Simulation summary

formula  space group  system  method  remark  result  measured
Ca3Ir4Sn4  I-43m  (001) surface, 8.0 Å film  SG4  -  WF 4.20 eV  -
orthorhombic ZrTaN₃  Pnma  -  DFT-r2SCAN  -  formation energy from the elements -1.47 eV atom⁻¹  -
rhombohedral Sc₄Pd₂CuIn  R3̄m  neutral antisite In on the Pd sublattice, supercell of 32 atoms  DFT-PBEsol  -  DOS near E_F (about ±0.4 eV) 0.770 states/eV per atom  -
rhombohedral Cd₆HgSe₇  R3m  -  TASK  -  calculated width of the largest electronic gap close to E_F 1.285 eV; calculated HOMO-LUMO energy gap ΔE_HL 1.285 eV  -
Nb2CuSi2  Immm  (100) surface, 3.7 Å film  DFT-HSE06  doubtful: it includes the strain energy of another functional's geometry  surface formation energy 2.41 J/m2  -
TlPdF3  Pm-3m  neutral Pd vacancy, 40-atom cell, from the pure elements  DFT-HSE06  doubtful: it includes the strain energy of another functional's geometry  formation energy E_f -2.18 eV  -
Ta4MoS3Se7  Cm  P substituting for S (site 3 of 3), 1 in 9  rVV10  -  DOS near E_F (about ±0.4 eV) 0.565 states/eV per atom  -
monoclinic YRh₂Pt  C2/m  neutral Y-site vacancy (16-fold site), 36-atom simulation cell, with respect to the elemental phases  DFT-PBEsol  -  formation energy E_f 4.77 eV  -
rhombohedral TlLaCu₂Cl₆  R3̄  -  PET-MAD-S 1.6 (machine-learned potential)  -  bulk modulus K 19 GPa  -
tetragonal Ru₂ZnO₆  P4₂/mnm  Mo incorporated on the Ru sublattice, 1/8 substitution  DFT-PBEsol  doubtful: the average over energy may be far from the value at the Fermi level itself, and can even change the other way  DOS near E_F (about ±0.4 eV) 0.539 states/eV per atom  -
molybdenum  -  thin (001)-oriented layer, ~8 Å thick  DFT-HSE06  -  WF 4.23 eV  -
rhombohedral Rb₂K₂BeAs₂  R3̄m  (112̄0) surface plane, 5.7 Å thin film  DFT-PBEsol  -  IP 1.89 eV  -
MnCoGe  P-62m  -  DFT-r2SCAN  doubtful: it relaxed to a cell whose proportions differ from the given one's by over 8%  magnetic moment 1.57 Bohr magnetons per atom  MnCoGe (TiNiSi type, Pnma): saturation moment per atom 1.38 μB (approximate)
monoclinic strontium metaantimonate  C2/m  -  AK13  -  electron band mass 0.64 m0  -
Y4AlCl5  C2/m  (010) surface, 7.5 Å film  AM05  -  IP 2.63 eV  -
monoclinic RbTlCdSe₂  C2/m  (010) surface plane, 6.6 Å thin film  DFT-r2SCAN  doubtful: it includes the strain energy of another functional's geometry  surface formation energy 0.31 J/m2  -
ZrTa5Mo6  Immm  (001) surface, 6.8 Å film  r2SCAN+D3(BJ)+SOC  -  WF 4.80 eV  -
tetragonal Ir₃RhAl₄  I4/mmm  (100) surface plane, 4.2 Å thin film  PBEsol+DMFT  -  largest local d moment surviving at long times in the paramagnet 0.080 μB; largest instantaneous d-electron local moment 1.118 μB; m*/m_band 1.029  -
Sc3In3Al2N8  P3m1  neutral In-on-Al antisite (site 2 of 2), 32-atom cell  DFT-HSE06  -  calculated width of the largest electronic gap close to E_F 2.664 eV; calculated HOMO-LUMO energy gap ΔE_HL 2.664 eV  -
MgZn₃Te₄  -  thin (112̄0)-oriented layer, thickness ≈ 11 Å, O substituted for the outermost Te  DFT-HSE06  -  IP 5.71 eV  -
Ag5Cu3  P4mm  Zn substituting for Cu (site 1 of 3), 1 in 12  PET-OMat-S (machine-learned potential)  -  substitution energy -0.38 eV  -
PbCd3Se2Te2  Amm2  -  PET-OMat-S (machine-learned potential)  without LO-TO splitting  highest optical phonon frequency at Γ 176 cm-1  -
rhombohedral Zr₂V₃Ir  R3̄m  Mo incorporated on the vanadium sublattice, 1/12 substitution  TM  doubtful: the average over energy may be far from the value at the Fermi level itself, and can even change the other way  DOS near E_F (about ±0.4 eV) 0.836 states/eV per atom  -
orthorhombic Sc₅TiIn₆  Immm  -  vdW-DF  -  calculated band gap 0.00 eV  -